MgCdZn<sub>2</sub>Te<sub>4</sub> (space group I-42m) was studied in AMSET without the carriers' screening of phonons (r²SCAN's bands fitted to HSE06's, with spin-orbit coupling), where its share of polar phonons in the pure crystal's scattering of holes at 600 K equals 95 %, its ratio of the best axis's peak power factor with holes at 600 K by AMSET to the worst axis's at that doping equals 1.0, its peak power factor with holes at 600 K by AMSET along the best axis equals 11.6 μW/(cm K²), its conductivity with 10¹⁹ holes per cm³ at 600 K by AMSET equals 28 S/cm and its mobility with 10¹⁹ holes per cm³ at 600 K by AMSET equals 17 cm²/(V s).
Li<sub>2</sub>HgSiTe<sub>4</sub> (space group I-42m) was studied in AMSET without the carriers' screening of phonons (r²SCAN's bands fitted to HSE06's, with spin-orbit coupling), where its share of polar phonons in the pure crystal's scattering of holes at 600 K equals 95 %, its ratio of the best axis's peak power factor with holes at 600 K by AMSET to the worst axis's at that doping equals 1.1, its peak power factor with holes at 600 K by AMSET along the best axis equals 7.4 μW/(cm K²), its conductivity with 10¹⁹ holes per cm³ at 600 K by AMSET equals 14 S/cm and its mobility with 10¹⁹ holes per cm³ at 600 K by AMSET equals 9 cm²/(V s).